Computed values

transition-state theory on r²SCAN+rVV10 (no better than guessing on published processes) gives the initial uptake of AsH3 with no inhibitor on bare Si0.5Ge0.5(100), with buckled dimers (p(2×2)) versus amorphous SiO2 with 4.1 OH per nm² (precursor at 10 Pa) (remark: this method missed its lab check on sticking probabilities; first steps on ideal surfaces, not a film's selectivity; one patch of a glass that a learned potential made; the limits are for a further step that takes 1 s or no time; the slab has a lower form; this approach missed its lab check on selectivity; uptake on bare SiGe may be too low) a lower limit of the log10 uptake rate ratio (bare SiGe to SiO2) at 400 °C of 13.8, a lower limit of the log10 uptake rate ratio (bare SiGe to SiO2) at 500 °C of 10.4, a lower limit of the log10 uptake rate ratio (bare SiGe to SiO2) at 600 °C of 7.7, an upper bound on the difference in log10 uptake rate at 400 °C (bare SiGe minus SiO2) of 20.5, an upper bound on the difference in log10 uptake rate at 500 °C (bare SiGe minus SiO2) of 18.1 and an upper bound on the difference in log10 uptake rate at 600 °C (bare SiGe minus SiO2) of 16.2.